Calculated properties

r²SCAN run on Co2GaGe (P2_1) finished: volume = 12.1 Å³ per atom
HSE06 run on Mn11ScGe11BO36 (P1) finished: volumetric mass density = 4.80 g/cm^3, E_hull (compound itself excluded from the hull) = 20 meV/atom
r²SCAN+U+rVV10 run on Mg2Mo3O8 (P63mc) finished: magnetic moment per atom = 0.00 μ_B/atom
r²SCAN run on NaCa2ReO6 (P2_1/c) finished: volumetric mass density = 5.15 g/cm^3, E_coh = 5.51 eV atom⁻¹
band alignment in G0W0 (on r²SCAN's bands) run on Li2(NH3)Te(10-10) surface (P3m1) finished: E_vac − E_VBM (G0W0, lowest-energy surface) = 5.32 eV, G0W0 electron affinity = 0.79 eV
r²SCAN run on Hf11Sn2N10 (P-3m1) finished: Wulff shape elongation = 1, flatness of the Wulff construction = 4.9, proportion of the equilibrium particle surface occupied by the dominant facet type = 73 %, area-averaged γ of the equilibrium crystal shape (ECS) = 0.70 J/m², formation energy ΔEf for a 5 nm crystallite = -1.553 eV atom⁻¹, equilibrium morphology sphericity = 0.60
r²SCAN+rVV10 run on Rh2Ge3Te3 (P-1) finished: shear modulus G = 53 GPa, tensile modulus = 134 GPa
HSE06 run on double perovskite barium magnesium tungstate (Fm-3m) finished: computed electronic band gap = 4.34 eV
r²SCAN run on monoclinic InGaO3 finished: shear modulus G = 61 GPa, tensile modulus = 163 GPa
r²SCAN run on Zr6PtCd (Pm-3), neutral Cd vacancy, Cd-rich finished: defect formation energy = 3.17 eV
r²SCAN run on BaCaAlTaO6 (F-43m) finished: formation energy = -3.28 eV atom⁻¹
HSE06 run on Li31Cu(CN2)16 (I-42m) finished: computed electronic band gap = 4.22 eV
r²SCAN run on ZrNbRh6 (P6_3/mmc) finished: compression modulus = 252 GPa
r²SCAN run on TaAlSi(1 1 1) surface (Fdd2) finished: surface energy = 2.02 J/m²
r²SCAN+rVV10 run on CsIn2GaTh3Te3 (Immm) finished: formation energy = -0.91 eV atom⁻¹
PBEsol, at the ground state's structure run on CaZn(CO3)2 (P-4n2) finished: predicted Ce³⁺ 5d level position below the host CBM = 0.79 eV
r²SCAN+rVV10 run on Th2O2TeS (P4/nmm) finished: shear modulus G = 45 GPa, tensile modulus = 108 GPa
r²SCAN+U+rVV10 run on VO[BO2F(OH)](1 1 0) surface (P-1) finished: surface energy = 0.26 J/m²
r²SCAN run on Ni5Ga2N (Cmmm) finished: magnetic moment per atom = 0.00 μ_B/atom
r²SCAN+rVV10 run on Li5InTe3 (Cmcm) finished: formation energy = -0.99 eV atom⁻¹
r²SCAN run on NiPdO3 (P2_1/c) finished: shear modulus G = 96 GPa, tensile modulus = 252 GPa
r²SCAN run on CuVMo3S8 (Pnma) finished: volumetric mass density = 4.74 g/cm^3, E_coh = 4.70 eV atom⁻¹
r²SCAN run on orthorhombic Ni4B3 finished: shear modulus G = 119 GPa, tensile modulus = 313 GPa
HSE06 run on KBeAlTe3 (C2/c) finished: computed direct band gap = 2.89 eV, computed band-gap energy (incl. SOC) = 2.60 eV